Mo(110)/w-Al0.67Sc0.33N(0001)/Mo(110) capacitor in short circuit, 8 cation planes thick, ordered alloy with zigzag chains of the rarer cation, bcc Mo strained to fit the film, single domain, with Ti in place of the metal of the electrode's first plane at its top interface, polarized toward the top interface, planes counted from the interface that the polarization points away from; r2SCAN+rVV10 (remark: not checked against measurements; an interface reacted); density of states at the Fermi level in cation plane 1: 0.040 per eV per cation; density of states at the Fermi level in cation plane 2: 0.0045 per eV per cation; density of states at the Fermi level in cation plane 3: 0.00061 per eV per cation; density of states at the Fermi level in cation plane 4: 0.00012 per eV per cation; density of states at the Fermi level in cation plane 5: 0.00039 per eV per cation; density of states at the Fermi level in cation plane 6: 0.0027 per eV per cation
MFM capacitor of tetragonal (P4mm) PbZr0.5Ti0.5O3 (001) with its Co-terminated CoAl(001) top and bottom electrodes shorted, 17 cation planes thick, ending in (Zr,Ti)O2, ordered alloy, CsCl-type CoAl strained to fit the film, abrupt single-domain model, planes counted from the interface that the polarization points away from; r2SCAN+rVV10 (remark: not checked against measurements); density of states at the Fermi level in cation plane 1: 0.061 per eV per cation; density of states at the Fermi level in cation plane 2: 0.0087 per eV per cation; density of states at the Fermi level in cation plane 3: 0.0030 per eV per cation; density of states at the Fermi level in cation plane 4: 0.00022 per eV per cation; density of states at the Fermi level in cation plane 5: 8.2e-05 per eV per cation; density of states at the Fermi level in cation plane 6: 6.5e-06 per eV per cation